Simulation summary

ordered Cd0.5Zn0.5O in P3m1, under uniaxial strain of -2% in the [0001] direction; PBE+D3(BJ) (remark: doubtful: the gap is so narrow that the bands may be crossed or inverted); calculated direct gap Eg,dir 0.065 eV